DFT results

At the HSE level, W at an interstitial site (W_i) in c-Si (charge +1, spin 1/2, about C3v symmetry, nucleus: Si with 4 Si at 2.34 to 2.47 Å and 1 W at 2.44 Å, 2.44 Å from the atom with the most spin, mean of 3 alike) (remark: sensitive to the k-mesh) shows a N↑ − N↓ in the atom's Voronoi cell of 0.026 electrons, a s-orbital spin population in the atom's PAW sphere of -0.001 electrons, an integrated p spin density inside the atomic PAW sphere of 0.002 electrons and a d-projected spin magnetization within the atom's PAW sphere of 0.003 electrons.